## Pmc21 MgZnO₂ doped with 1.3×10^21 cm^-3 Mo on Mg sites (6.25% substitution), ordered alloy, periodic array of neutral dopants, at the undoped r2SCAN lattice, site symmetry 1, no spin-orbit coupling
LAK on r²SCAN geometries results
remark: not checked against measurements; another form is close in energy, and other methods may prefer it
energy shift of the top of the valence band on doping, with the cores of the host atoms lined up: -0.063 eV
retained spectral weight at the valence band maximum (VBM): 90 %
Mo contribution to the valence band maximum: 0.5 %
valence band edge spin splitting (minority minus majority): 0.022 eV
shift of the conduction band minimum on doping, referenced to the host atomic cores: 0.013 eV
Bloch spectral weight of the CB edge: 53 %

## anatase TiO2 (I41/amd) with Hf on 6.25% of the Ti sites (1.8×10²¹ cm⁻³), periodic array of neutral dopants, at the undoped r2SCAN lattice, no spin-orbit coupling
r²SCAN results
remark: not checked against measurements
energy shift of the top of the valence band on doping, with the cores of the host atoms lined up: -0.021 eV
retained spectral weight at the valence band maximum (VBM): 99 %
Hf contribution to the valence band maximum: 0.4 %
shift of the conduction band minimum on doping, referenced to the host atomic cores: 0.032 eV
Bloch spectral weight of the CB edge: 92 %
Hf contribution to the conduction band minimum: 0.6 %

## Zn-doped γ-InSe (space group R3m), 6.25% Zn on the In sublattice, 1.1×10²¹ cm⁻³, bulk layered crystal, periodic array of neutral dopants, site beside 3 Se and 1 In (in its layer's lower half, along z), at the undoped r2SCAN+rVV10 lattice, site symmetry 3m, no spin-orbit coupling
TASK on r²SCAN+rVV10 geometries results
remark: not checked against measurements; another form is close in energy, and other methods may prefer it
energy shift of the top of the valence band on doping, with the cores of the host atoms lined up: 0.203 eV
retained spectral weight at the valence band maximum (VBM): 92 %
Zn contribution to the valence band maximum: 2.6 %
valence band edge spin splitting (minority minus majority): 0.051 eV
shift of the conduction band minimum on doping, referenced to the host atomic cores: 0.090 eV
Bloch spectral weight of the CB edge: 93 %

## V-doped SiGe (F-43m, 3.7×10²⁰ cm⁻³, 1.56% of Si sites substituted), ordered alloy, periodic array of neutral dopants, at the undoped r2SCAN lattice, no spin-orbit coupling
TASK on r²SCAN geometries results
remark: not checked against measurements
energy shift of the top of the valence band on doping, with the cores of the host atoms lined up: -0.017 eV
retained spectral weight at the valence band maximum (VBM): 92 %
V contribution to the valence band maximum: 5.7 %
valence band edge spin splitting (minority minus majority): 0.115 eV
shift of the conduction band minimum on doping, referenced to the host atomic cores: 0.023 eV
Bloch spectral weight of the CB edge: 83 %